Formula	Space group	System	Functional	Remark	Result
Zr₂PtSi₂Ge (100)	#31	8.1 Å thick film	GGA-PBEsol	-	surface energy per unit area 1.74 J/m²
Zr₂SSe₃	#31	2D sheet, 1L	PET-MAD-S 1.6+D3(BJ) (machine-learned potential)	-	ΔH_f -1.57 eV per atom
TiNb₂Mo	#225	substitutional tungsten on the niobium site (W(Nb)), 1 out of 32	r²SCAN	-	substitution energy -0.02 eV
HfPd₃Al₂ (101̄0)	#164	3.8 Å thick film	r²SCAN	-	work function 3.67 eV
CuAl2-type iron digermanide	-	substitutional antimony on the germanium site (Sb(Ge)), 1 out of 16	r2SCAN+rVV10	-	DOS within ~0.4 eV of E_F 0.413 states/eV per atom; spin polarization ratio near the Fermi energy -5.82 %; net spin magnetic moment per cell 13.61 Bohr magnetons; largest local spin magnetic moment μ_spin 2.006 Bohr magnetons
Hf2MnRh	P4/mmm	neutral Rh-on-Mn antisite, 32-atom cell	HSE	-	DOS within ~0.4 eV of E_F 0.290 states/eV per atom
Si₇C₅Ge₂	#44	substitutional antimony on the germanium site (Sb(Ge)), 1 out of 4	SCAN+rVV10	doubtful: it includes the strain energy of another functional's geometry	substitution energy 1.16 eV
Na₂AgSbBr₆	#146	neutral vacant bromine site (Va(Br)) (site 2 of 2), 30 atoms/cell	r²SCAN	-	net spin magnetic moment per cell 1 Bohr magnetons; largest local spin magnetic moment μ_spin 0.413 Bohr magnetons
RbIO₂F₂ (rubidium difluoroiodate)	#29	neutral vacant fluorine site (Va(F)) (3-fold site), 24-atom host supercell, chemical potentials taken from the elemental phases	HSE	-	formation enthalpy 3.64 eV
Zr₄Co₃NiSi₄	#6	-	GGA-PBEsol	-	ΔH_f -0.95 eV per atom
rhombohedral holmium oxyfluoride (0001)	-	6.3 Å thick film	r²SCAN	-	magnetic moment 1.33 Bohr magnetons per atom
Cd5SeTe4	Imm2	-	bond-order (force field)	-	lowest zone-centre optic mode frequency (negative when imaginary) 40.84 cm-1